*HCOO → *HCO + *O over Mo(111); harmonic transition-state theory on RPBE//rev-vdW-DF2; lg(k_fwd/s⁻¹) at 200 °C 4.7; lg(k_fwd/s⁻¹) at 300 °C 6.2; lg(k_fwd/s⁻¹) at 400 °C 7.2; log10 of the site-normalized backward rate constant in s⁻¹ at unit coverages, 300 °C 4.8
RhSi (rhodium silicide) (space group P213), random distribution of Si on the Rh sublattice, 6.2 defects per 100 lattice sites, i.e. 12% of the Rh sublattice; PBEsol (remark: the lattice partly rebuilt itself on relaxing; a cell changed shape, which a film might not allow; not fully relaxed); d_min(Rh–Rh) 2.72 Å; d_min(Rh–Si) 2.27 Å; d_min(Si–Si) 2.28 Å